DFT results

| Formula | Symmetry | Method | Remark | Formation energy referenced to the R-3m phases of Pb2SeBr2 and Pb2SBr2 [meV atom⁻¹] |
|---|---|---|---|---|
| Pb6Se2SBr6 | C2/m, no. 12 | DFT (LDA) | doubtful: it includes the strain energy of another functional's geometry | 1.394 |